Calculated properties

Task: estimate the HSE12 result for Ag3BiCd2O6 (space group C2/m) (-2% biaxial strain in the (010) plane).
Answer: E_strained − E_unstrained 9.003 meV atom⁻¹ and avg. in-plane stress (+ = tension) -4.672 GPa

Task: estimate the PET-OMat-S (machine-learned potential) result for Cd3Te5Zn2 (space group R3m) (+3% uniaxial strain along [11-20], other dimensions held).
Answer: E_strained − E_unstrained 5.405 meV atom⁻¹ and σ (uniaxial, tension positive) 1.675 GPa

Task: estimate the PBEsol result for anatase hafnium(IV) oxide (+2% uniaxial strain along [001]).
Answer: E_strained − E_unstrained 2.262 meV atom⁻¹ and σ (uniaxial, tension positive) 2.802 GPa

Task: estimate the SevenNet-l3i5 (machine-learned potential) result for AlBPSb (space group P3m1) (+2% biaxial strain in the (0001) plane).
Answer: E_strained − E_unstrained 6.621 meV atom⁻¹ and avg. in-plane stress (+ = tension) 2.571 GPa

Task: estimate the PBEsol+D3 result for Al3InSb4 (space group Pmm2) (+1.6% uniaxial strain along [100], other dimensions held).
Answer: E_strained − E_unstrained 2.402 meV atom⁻¹ and σ (uniaxial, tension positive) 1.502 GPa

Task: estimate the r²SCAN result for Y2Sc3In2N7 (space group R3m) (-1.5% biaxial strain in the (0001) plane).
Answer: E_strained − E_unstrained 7.947 meV atom⁻¹ and avg. in-plane stress (+ = tension) -6.876 GPa

Task: estimate the PET-OMAD-S (machine-learned potential) result for Mg2PbS2Se2Sn (space group Cm) (+2% uniaxial strain along [001]).
Answer: E_strained − E_unstrained 1.608 meV atom⁻¹ and σ (uniaxial, tension positive) 1.170 GPa

Task: estimate the HSE06+D3(BJ) result for Sb4Se4TeS (space group P2/m) (-1.5% biaxial strain in the (001) plane, other dimensions held).
Answer: E_strained − E_unstrained 5.245 meV atom⁻¹ and avg. in-plane stress (+ = tension) -1.901 GPa

Q: What does vdW-DF-C09 give for AsGaInP (space group Pmm2) (-3.6% uniaxial strain along [001])?
A: The E_strained − E_unstrained is 5.971 meV atom⁻¹ and the σ (uniaxial, tension positive) is -2.097 GPa.

Q: What does PET-OMAD-S+D3(BJ) (machine-learned potential) give for BeTe4Zn3 (space group I-42m) (+1% biaxial strain in the (001) plane)?
A: The E_strained − E_unstrained is 1.173 meV atom⁻¹ and the avg. in-plane stress (+ = tension) is 0.723 GPa.

Task: estimate the PBEsol result for pyrite-type N2Si (+1.2% biaxial strain in the (001) plane).
Answer: E_strained − E_unstrained 5.263 meV atom⁻¹ and avg. in-plane stress (+ = tension) 9.360 GPa

Task: estimate the PBEsol result for Al3BGaP5 (space group R3m) (-1% biaxial strain in the (0001) plane).
Answer: E_strained − E_unstrained 2.268 meV atom⁻¹ and avg. in-plane stress (+ = tension) -1.979 GPa

Task: estimate the r²SCAN result for BaScSiF (space group P4/nmm) (+1.5% biaxial strain in the (100) plane, other dimensions held).
Answer: E_strained − E_unstrained 3.553 meV atom⁻¹ and avg. in-plane stress (+ = tension) 1.460 GPa

Q: What does PBEsol give for RbNaMgO2 (space group C2/c) (+3% biaxial strain in the (001) plane, other dimensions held)?
A: The E_strained − E_unstrained is 9.712 meV atom⁻¹ and the avg. in-plane stress (+ = tension) is 3.006 GPa.

Q: What does PBEsol give for Ga2SeTe2 (space group Cc) (-1.5% biaxial strain in the (010) plane)?
A: The E_strained − E_unstrained is 2.521 meV atom⁻¹ and the avg. in-plane stress (+ = tension) is -0.960 GPa.

Q: What does rVV10 give for Br4F4Pb3Sn (space group Cm) (+1.6% uniaxial strain along [010])?
A: The E_strained − E_unstrained is 1.085 meV atom⁻¹ and the σ (uniaxial, tension positive) is 0.808 GPa.

Task: estimate the SOGGA result for CdN2Si (space group I-42d) (+2.4% biaxial strain in the (001) plane, other dimensions held).
Answer: E_strained − E_unstrained 16.67 meV atom⁻¹ and avg. in-plane stress (+ = tension) 9.189 GPa

Q: What does PBEsol give for BrCl2HRb4 (space group P2/m) (-1% uniaxial strain along [100])?
A: The E_strained − E_unstrained is 0.168 meV atom⁻¹ and the σ (uniaxial, tension positive) is -0.153 GPa.

Task: estimate the SevenNet-0 (machine-learned potential) result for CdTe4Zn3 (space group P-4m2) (-0.8% biaxial strain in the (001) plane).
Answer: E_strained − E_unstrained 0.507 meV atom⁻¹ and avg. in-plane stress (+ = tension) -0.329 GPa

Task: estimate the MACE-MPA-0+D3(BJ) (machine-learned potential) result for Al2S3 (space group C2/m) (-2% biaxial strain in the (001) plane).
Answer: E_strained − E_unstrained 7.162 meV atom⁻¹ and avg. in-plane stress (+ = tension) -2.702 GPa

Task: estimate the GFN1-xTB (tight binding) result for C6HfSi5 (space group R3) (+3% biaxial strain in the (0001) plane, other dimensions held).
Answer: E_strained − E_unstrained 27.74 meV atom⁻¹ and avg. in-plane stress (+ = tension) 11.53 GPa

Q: What does rVV10 give for H2NNa (space group P-42_1m) (-1.5% biaxial strain in the (001) plane, other dimensions held)?
A: The E_strained − E_unstrained is 1.022 meV atom⁻¹ and the avg. in-plane stress (+ = tension) is -1.158 GPa.

Task: estimate the LDA result for wurtzite cadmium monoxide (+4.5% biaxial strain in the (10-10) plane).
Answer: E_strained − E_unstrained 14.35 meV atom⁻¹ and avg. in-plane stress (+ = tension) 3.601 GPa

Task: estimate the GFN1-xTB (tight binding) result for Ti3C2N (space group P-3m1) (+0.8% uniaxial strain along [1-100]).
Answer: E_strained − E_unstrained 0.675 meV atom⁻¹ and σ (uniaxial, tension positive) 2.593 GPa

Task: estimate the rev-vdW-DF2 result for MoS4W (space group P-6m2) (-3% uniaxial strain along [11-20]).
Answer: E_strained − E_unstrained 12.08 meV atom⁻¹ and σ (uniaxial, tension positive) -7.397 GPa

Task: estimate the HSE06 result for In3Pd2 (space group P-3m1) (+1.2% uniaxial strain along [0001]) (remark: doubtful).
Answer: E_strained − E_unstrained 1.490 meV atom⁻¹

Task: estimate the PBEsol result for SrGa4O7 (space group C2/c) (+1.6% uniaxial strain along [001], other dimensions held).
Answer: E_strained − E_unstrained 1.954 meV atom⁻¹ and σ (uniaxial, tension positive) 2.744 GPa

Q: What does PBEsol give for cadmium carbodiimide (CdCN2) (space group R-3m) (+3% biaxial strain in the (11-20) plane)?
A: The E_strained − E_unstrained is 13.29 meV atom⁻¹ and the avg. in-plane stress (+ = tension) is 5.454 GPa.

Task: estimate the PET-MAD-S 1.6 (machine-learned potential) result for FrInO2 (space group I-42d) (+2% uniaxial strain along [100]).
Answer: E_strained − E_unstrained 1.775 meV atom⁻¹ and σ (uniaxial, tension positive) 1.297 GPa

Task: estimate the MACE-MPA-0 (machine-learned potential) result for pyrochlore scandium pyrosilicate (-3% biaxial strain in the (111) plane, other dimensions held).
Answer: E_strained − E_unstrained 31.71 meV atom⁻¹ and avg. in-plane stress (+ = tension) -19.50 GPa

Q: What does PBEsol give for Ba3Lu4O9 (space group R3) (+0.75% uniaxial strain along [1-100])?
A: The E_strained − E_unstrained is 0.444 meV atom⁻¹ and the σ (uniaxial, tension positive) is 1.200 GPa.

Q: What does PBEsol give for CaHf2O7Zr (space group C2) (+2% biaxial strain in the (001) plane)?
A: The E_strained − E_unstrained is 6.944 meV atom⁻¹ and the avg. in-plane stress (+ = tension) is 3.592 GPa.